DFT results

NbWS₂Se₂ [No. 156] by HSE06+D3(BJ) → formation energy from the elements -0.95 eV per atom
Cu₂AgPt [No. 10] by r²SCAN → N(E) within ~0.2 eV of E_F 0.320 states/eV per atom, mean Fermi speed 7.744 10⁵ m/s, unscreened plasma energy averaged over polarisation directions 6.492 eV, direction-averaged resistivity scaling figure of merit (ρ_0λ) 10.24 10⁻¹⁶ Ω m²